Calculated properties

[r2SCAN+rVV10] wurtzite-type AlN(0001) capacitor with O-terminated IrO2(100) electrodes at zero bias, 8-cation-layer single-domain film, rutile-type IrO2 coherently strained to it (remark: not checked against measurements): average out-of-plane polar cation–anion displacement in the bulk = 0.59 Å
[r2SCAN+rVV10] short-circuited W(111)/ZrO2(111)/W(111) capacitor with the film in the ferroelectric Pca2_1 phase, monodomain film of 6 cation layers, body-centered cubic tungsten strained to match it, abrupt interfaces, cubic fluorite as the nonpolar reference (remark: not checked against measurements): average out-of-plane polar cation–anion displacement in the bulk = 0.17 Å
[r2SCAN+rVV10] (0001)-oriented wurtzite Al0.67Sc0.33N between shorted (111)-oriented platinum electrodes, 8 cation planes thick, ordered alloy with zigzag chains of the rarer cation, fcc Pt strained to fit the film, single domain, with 1 N added for each outermost cation at its top interface, polarized away from the top interface (remark: not checked against measurements): average out-of-plane polar cation–anion displacement in the bulk = 0.50 Å
[r2SCAN+rVV10] T-phase (P4mm) BaTiO3 (001) layer between two grounded V (001) contacts, ferroelectric thickness 17 cation layers, TiO2 terminal planes, bcc vanadium contacts strained to match the film, ideally abrupt interfaces, one domain (remark: not checked against measurements): average out-of-plane polar cation–anion displacement in the bulk = 0.14 Å